DFT results

Compound & Symmetry & Case & Theory & Remark & Result \\
\hline
monoclinic hafnium oxide & P2$_{1}$/c, monoclinic & vacancy–F complex (VO–FO), in the lowest form on its migration path & DD-r2SCAN & a rival form or path lies close; not checked against measurements & lowest principal value of the defect elastic dipole, q = +1, Fermi energy at the valence-band maximum (expansion positive) -4.9 eV; median eigenvalue of P$_{ij}$ for q = +1 and E$_{F}$ = E$_{v}$ (positive = lattice expansion) -1.5 eV; maximum eigenvalue of the elastic dipole tensor P$_{ij}$ for q = +1 and E$_{F}$ = E$_{VBM}$ (positive = expansive) 1.0 eV \\
4H-SiC & P63mc & interstitial Sn, in the lowest form on its migration path & hybrid DFT (HSE06) & a rival form or path lies close; not checked against measurements & lowest principal value of the defect elastic dipole, q = +2, Fermi energy at the valence-band maximum (expansion positive) 25.3 eV; median eigenvalue of P$_{ij}$ for q = +2 and E$_{F}$ = E$_{v}$ (positive = lattice expansion) 31.2 eV; maximum eigenvalue of the elastic dipole tensor P$_{ij}$ for q = +2 and E$_{F}$ = E$_{VBM}$ (positive = expansive) 32.7 eV \\